Simulation summary

B2Te5 (No. 87), neutral vacant B site, in the tellurium-rich limit, using a cell of 28 atoms by DFT (LDA) (remark: doubtful: it includes the strain energy of another functional's geometry) => formation energy 1.3 eV